Simulation summary

| compound | space group | method | density of states within about 0.2 eV of the Fermi level [states/eV per atom] | spin polarisation near the Fermi level [%] | largest spin moment on one atom [μB] |
|---|---|---|---|---|---|
| Pd2Ni3 | C2/m | LDA | 1.607 | -76.10 | 0.702 |